DFT results

DFT-r2SCAN predicts that a free-standing 0.61 nm thick (100) film of Al3Sc (Pm-3m) (3 atomic layers, both faces Al-terminated, with 6 N atoms/nm² adsorbed in an ordered layer on the top face) has an electronic density of states D(EF) per atom of the conducting material of 0.359 states/(eV atom).
DFT-r2SCAN predicts that a suspended (110)-oriented film, 1.41 nm in thickness, of copper dialuminide (I4/mcm, #140) (13 atomic layers, both faces Al-terminated and cut 1.35 Å above the next Al layer) has a N(EF) of 0.355 states/(eV atom).
DFT-r2SCAN predicts that a suspended (110)-oriented film, 1.78 nm in thickness, of molybdenum (Im3̄m, #229) (8 atomic layers) has a N(EF) of 0.672 states/(eV atom).
LDA on PBEsol geometries predicts that O atoms randomly occupying interstitial sites in tantalum disilicide (P6₂22, #180) (5.8 per 100 lattice sites) (remark: the interstitials may not be on their most stable site) has a N(EF) of 0.33 states/(eV atom).
RPBE on rescaled r²SCAN geometries predicts that a suspended (0001)-oriented film, 4.1 nm in thickness, of osmium (P6₃/mmc, #194) (19 atomic layers) (remark: a lower magnetic state may have been missed) has a N(EF) of 0.683 states/(eV atom).
PBEsol + non-self-consistent spin-orbit coupling on rescaled r²SCAN geometries gives a suspended (100)-oriented film, 0.48 nm in thickness, of wolfram (Im3̄m, #229) (3 atomic layers) (remark: functionals differ widely on its moments; run without spin, though it may be magnetic) a N(EF) of 1.90 states/(eV atom).
PBEsol on rescaled r²SCAN geometries gives a free-standing 2.28 nm thick (110) film of Cu (Fm-3m) (18 atomic layers) a N(EF) of 0.298 states/(eV atom).
LDA on PBEsol geometries predicts that amorphous CaSi (a-CaSi) (melt-quenched) (remark: a learned potential made the glass) has a DOS at the Fermi level of 0.33 states/(eV atom) and an energy above the Cmcm crystal of 0.213 eV/atom.
r²SCAN on PBEsol geometries predicts that H atoms randomly occupying interstitial sites in IrAl (Pm3̄m, #221) (6.1 per 100 lattice sites) (remark: a cell changed shape, which a film might not allow; not fully relaxed) has a N(EF) of 0.26 states/(eV atom).
DFT-PBEsol predicts that phosphorus atoms randomly occupying iridium lattice sites in iridium (Fm3̄m, #225) (12.0 per 100 lattice sites) (remark: many defects may have changed form on relaxing; not fully relaxed) has a N(EF) of 0.86 states/(eV atom).
DFT-r2SCAN predicts that a suspended (010)-oriented film, 0.18 nm in thickness, of platinum monosilicide (Pnma, #62) (1 atomic layer) (remark: as cut, the layer is separate chains rather than a bonded sheet; partly reconstructed from the ideal cut) has a N(EF) of 0.270 states/(eV atom).
r²SCAN on PBEsol geometries predicts that aluminum atoms randomly occupying tantalum lattice sites in tantalum heminitride (P3̄m1, #164) (12.1 per 100 lattice sites, or 18% of the Ta sites) has a N(EF) of 0.32 states/(eV atom).